formula	space group	system	theory	defect formation energy [eV]
SrLa2P2Cl2	Cc	neutral La vacancy (site 2 of 2), 28-atom cell, from the pure elements	DFT-PBEsol	4.01